DFT results

Compound & Space group & Theory & Real permittivity ε′ at 633 nm & Im(ε) at 633 nm \\
\hline
Y3Ir2Cu2Si4 & No. 71 & r2SCAN & 3.8 & 14 \\